First-principles data

PBEsol gives ScLa<sub>2</sub> (C2/c) a mean distance from the Sc site to its 12 nearest neighbours of 3.508 Å.